DFT results

| Formula | Symmetry | Case | Theory | Remark | Result |
|---|---|---|---|---|---|
| ferroelectric orthorhombic hafnium oxide | - | Ti substitutional on Hf | the study of a defect in HSE06 (with r2SCAN's lattice and size correction) | - | defect's donor level by HSE06, below the conduction-band bottom 5.19 eV; defect's acceptor level by HSE06, above the valence-band top 3.58 eV; defect's deepest level by HSE06, from the nearer band edge 2.51 eV |
| rhombohedral samarium oxyfluoride | - | Br substitutional on O | the study of a defect in HSE06 (with r2SCAN's lattice and size correction) | 4f levels left out | defect's donor level by HSE06, below the conduction-band bottom 0.95 eV; defect's acceptor level by HSE06, above the valence-band top 5.51 eV; defect's deepest level by HSE06, from the nearer band edge 0.95 eV |
| Lu3Ga5O12 garnet | - | Re substitutional on Lu | the study of a defect in HSE06 (with r2SCAN's lattice and size correction) | - | defect's donor level by HSE06, below the conduction-band bottom 1.59 eV; defect's deepest level by HSE06, from the nearer band edge 2.50 eV |
| monoclinic zirconia | P21/c | vanadium substitutional on Zr | the study of a defect in HSE06 (with r2SCAN's lattice and size correction) | - | defect's donor level by HSE06, below the conduction-band bottom 3.52 eV; defect's acceptor level by HSE06, above the valence-band top 2.38 eV; defect's deepest level by HSE06, from the nearer band edge 2.38 eV |
| O3Sn2Sr | Pcca | As substitutional on Sn | the study of a defect in HSE06 (with r2SCAN+rVV10's lattice and size correction) | - | defect's donor level by HSE06, below the conduction-band bottom 0.61 eV; defect's acceptor level by HSE06, above the valence-band top 2.24 eV; defect's deepest level by HSE06, from the nearer band edge 0.61 eV |
| Al3BaN20OSi9Sm5 | P1 | Ag interstitial | the study of a defect in HSE06 (with r2SCAN's lattice and size correction) | 4f levels left out | defect's donor level by HSE06, below the conduction-band bottom 1.64 eV; defect's acceptor level by HSE06, above the valence-band top 2.73 eV; defect's deepest level by HSE06, from the nearer band edge 1.64 eV |
| KNaNbO5Pr | P4/nmm | Pr self-interstitial | the study of a defect in HSE06 (on r2SCAN's structures) | 4f levels left out | defect's donor level by HSE06, below the conduction-band bottom 0.36 eV; defect's deepest level by HSE06, from the nearer band edge 0.96 eV |
| Bi2O4Sr | C2/m | Sc substitutional on Sr | a hydrogen-like model (on r2SCAN+rVV10's band mass) | a hydrogen-like estimate | defect's donor level by HSE06, below the conduction-band bottom 0.03 eV; defect's deepest level by HSE06, from the nearer band edge 0.03 eV |
| As4CdGa2Sn | I-42m | Al substitutional on Cd | a hydrogen-like model (on r2SCAN+rVV10's band mass) | a hydrogen-like estimate | defect's donor level by HSE06, below the conduction-band bottom 0.00 eV; defect's deepest level by HSE06, from the nearer band edge 0.00 eV |
| CdAlSbSe | R3m | In on Cd's site | a hydrogen-like model (on r2SCAN's band mass) | a hydrogen-like estimate | defect's donor level by HSE06, below the conduction-band bottom 0.02 eV; defect's deepest level by HSE06, from the nearer band edge 0.02 eV |
| Be2GeN4Si | I-4 | antisite Ge on the Be sublattice | the study of a defect in HSE06 (with r2SCAN's lattice and size correction) | - | defect's donor level by HSE06, below the conduction-band bottom 0.77 eV; defect's deepest level by HSE06, from the nearer band edge 0.77 eV |
| ZB gallium arsenide | - | S substitutional on As | a hydrogen-like model (on r2SCAN's band mass) | a hydrogen-like estimate | defect's donor level by HSE06, below the conduction-band bottom 0.01 eV; defect's deepest level by HSE06, from the nearer band edge 0.01 eV |
| MgZn7Se8 | F-43m | In on Mg's site | a hydrogen-like model (on r2SCAN's band mass) | a hydrogen-like estimate | defect's donor level by HSE06, below the conduction-band bottom 0.02 eV; defect's deepest level by HSE06, from the nearer band edge 0.02 eV |
| BaGa4O7 | C2/c | As on Ga's site | the study of a defect in HSE06 (with r2SCAN's lattice and size correction) | - | defect's donor level by HSE06, below the conduction-band bottom 1.96 eV; defect's deepest level by HSE06, from the nearer band edge 1.96 eV |
| As2Bi4Se3 | P-3m1 | S substitutional on As | a hydrogen-like model (on r2SCAN+rVV10's band mass) | a hydrogen-like estimate | defect's donor level by HSE06, below the conduction-band bottom 0.00 eV; defect's deepest level by HSE06, from the nearer band edge 0.00 eV |
| β-germanium disulfide | P21/c | Sb substitutional on Ge | the study of a defect in HSE06 (with r2SCAN+rVV10's lattice and size correction) | - | defect's donor level by HSE06, below the conduction-band bottom 1.73 eV; defect's acceptor level by HSE06, above the valence-band top 2.24 eV; defect's deepest level by HSE06, from the nearer band edge 1.73 eV |
| MoS2 | P63/mmc | Br on S's site | the study of a defect in HSE06 (with r2SCAN+rVV10's lattice and size correction) | - | defect's donor level by HSE06, below the conduction-band bottom 0.54 eV; defect's deepest level by HSE06, from the nearer band edge 0.54 eV |
| MgZnSeS | P3m1 | Ti on Zn's site | the study of a defect in HSE06 (with r2SCAN's lattice and size correction) | - | defect's donor level by HSE06, below the conduction-band bottom 1.37 eV; defect's deepest level by HSE06, from the nearer band edge 1.37 eV |
| Bi2MoO6 | Aea2 | Sb on Bi's site | the study of a defect in HSE06 (with r2SCAN's lattice and size correction) | - | defect's donor level by HSE06, below the conduction-band bottom 1.84 eV; defect's deepest level by HSE06, from the nearer band edge 1.55 eV |
| AlGa7P8 | F-43m | Cr substitutional on Ga | the study of a defect in HSE06 (with r2SCAN's lattice and size correction) | - | defect's donor level by HSE06, below the conduction-band bottom 1.97 eV; defect's acceptor level by HSE06, above the valence-band top 1.08 eV; defect's deepest level by HSE06, from the nearer band edge 1.08 eV |
| ZnH2C4O4 | C2/c | B on C's site | the study of a defect in HSE06 (with r2SCAN's lattice and size correction) | - | defect's donor level by HSE06, below the conduction-band bottom 1.69 eV; defect's acceptor level by HSE06, above the valence-band top 3.08 eV; defect's deepest level by HSE06, from the nearer band edge 1.69 eV |
| AgHg2GaS4 | I-42m | interstitial F | the study of a defect in HSE06 (with r2SCAN's lattice and size correction) | - | defect's donor level by HSE06, below the conduction-band bottom 0.26 eV; defect's acceptor level by HSE06, above the valence-band top 0.96 eV; defect's deepest level by HSE06, from the nearer band edge 0.26 eV |
| MgZn2Te3 | Cc | Sb on Mg's site | the study of a defect in HSE06 (with r2SCAN+rVV10's lattice and size correction) | - | defect's donor level by HSE06, below the conduction-band bottom 1.03 eV; defect's acceptor level by HSE06, above the valence-band top 1.80 eV; defect's deepest level by HSE06, from the nearer band edge 1.03 eV |
| Hf3O8Zr | P1 | F substitutional on O | the study of a defect in HSE06 (with r2SCAN's lattice and size correction) | - | defect's donor level by HSE06, below the conduction-band bottom 0.50 eV; defect's acceptor level by HSE06, above the valence-band top 5.55 eV; defect's deepest level by HSE06, from the nearer band edge 0.50 eV |
| Bi4Se3Te3 | R3m | Sn substitutional on Bi | the study of a defect in HSE06 (with r2SCAN+rVV10's lattice and size correction) | - | defect's donor level by HSE06, below the conduction-band bottom 0.19 eV; defect's acceptor level by HSE06, above the valence-band top 0.46 eV; defect's deepest level by HSE06, from the nearer band edge 0.19 eV |
| bismuth sulfide | Pnma | Ni interstitial | the study of a defect in HSE06 (with r2SCAN+rVV10's lattice and size correction) | - | defect's donor level by HSE06, below the conduction-band bottom 0.06 eV; defect's deepest level by HSE06, from the nearer band edge 0.81 eV |
| CaTiGeO5 | C2/c | Sb on Ge's site | the study of a defect in HSE06 (with r2SCAN's lattice and size correction) | - | defect's donor level by HSE06, below the conduction-band bottom 1.07 eV; defect's acceptor level by HSE06, above the valence-band top 3.45 eV; defect's deepest level by HSE06, from the nearer band edge 1.07 eV |
| MgHg2Cd2Se5 | I-4m2 | interstitial H | a hydrogen-like model (on r2SCAN+rVV10's band mass) | a hydrogen-like estimate | defect's donor level by HSE06, below the conduction-band bottom 0.01 eV; defect's deepest level by HSE06, from the nearer band edge 0.01 eV |
| AlGa3N4 | Pm | Sn substitutional on Ga | a hydrogen-like model (on r2SCAN's band mass) | a hydrogen-like estimate | defect's donor level by HSE06, below the conduction-band bottom 0.04 eV; defect's deepest level by HSE06, from the nearer band edge 0.04 eV |
| GaNbO12P2S | Cc | Hf substitutional on Ga | the study of a defect in HSE06 (with r2SCAN's lattice and size correction) | - | defect's donor level by HSE06, below the conduction-band bottom 0.94 eV; defect's deepest level by HSE06, from the nearer band edge 0.94 eV |
| HgMg3Te4 | P-43m | Al interstitial | the study of a defect in HSE06 (in r2SCAN+rVV10's lattice) | - | defect's donor level by HSE06, below the conduction-band bottom 0.18 eV; defect's acceptor level by HSE06, above the valence-band top 1.83 eV; defect's deepest level by HSE06, from the nearer band edge 0.56 eV |
| Ba3O9W2 | R-3c | F substitutional on O | the study of a defect in HSE06 (with r2SCAN's lattice and size correction) | - | defect's donor level by HSE06, below the conduction-band bottom 1.48 eV; defect's acceptor level by HSE06, above the valence-band top 3.85 eV; defect's deepest level by HSE06, from the nearer band edge 1.48 eV |